ZrRu₂Si (Fm3̄m), -2% strain applied along the [001] axis by LC-ωPBE -> computed minimum vertical band gap 4.906 eV
CsRbNaAlH₆ (F4̄3m), -1% isotropic strain within the (001) plane by PET-MAD-S 1.6 (machine-learned potential) -> mean atomic volume 15 Å³/atom
LaAg₂SnGe (I4mm) by PET-OMat-S (machine-learned potential) -> Voigt–Reuss–Hill shear modulus 31.52 GPa, aggregate Young's modulus Y (VRH) 82.33 GPa, elastic stiffness constant C11 109.2 GPa, elastic stiffness constant C12 43.80 GPa, elastic stiffness constant C13 57.04 GPa, elastic stiffness constant C33 102.9 GPa
AgZnCl₃ (Cmc2₁) by vdW-DF2 -> electron band mass 0.36 m0
Pb₄SSeTe₂ (Pm) by HLE17 -> computed minimum vertical band gap 1.135 eV
Re₅Ga (Cmmm), -1.5% isotropic strain within the (100) plane by r²SCAN -> near-Fermi-level density of states (DOS, window half-width ≈ 0.2 eV) 0.868 states/eV per atom, E(ε) − E(0) 9.036 meV/atom, average in-plane normal stress (+ tensile, − compressive) -6.723 GPa
K2Li4BiSb (Pmm2) by M06-SX -> computed E_gap 1.0 eV
AgAlSiTe₂Se₂ (C2) by PBEsol -> polycrystalline longitudinal sound velocity 3.464 km/s, speed of sound (shear waves, polycrystal) 1.938 km/s, Debye temperature ΘD from the average sound velocity 214.7 K
Co₄Al₃Si (P4/mmm) by HSE06 -> computed E_gap 0.0 eV
BaAl₂Cd₂ (I4/mmm) by rev-vdW-DF2 (remark: without LO-TO splitting) -> ω_max(Γ) 194 1/cm
CrB-type tantalum monoboride, (001) in-plane biaxial strain of +1.6%, no out-of-plane cell relaxation by MACE-MPA-0 (machine-learned potential) -> lowest zone-center optical phonon frequency (negative if imaginary) 149.0 1/cm
shcherbinaite (vanadium pentoxide), -3% isotropic strain within the (100) plane by r²SCAN -> maximum first-shell bond length around vanadium 1.972 Å, strain component in the direction normal to (100) 1.835 %